First-principles data

Zr₃Cl₂F₄, freestanding sheet
functional: DFT (PBE)
remark: doubtful: the cell and its end members may not have kept one structure
energy of mixing from ZrCl2 and ZrF2 as such sheets: -12.04 meV/atom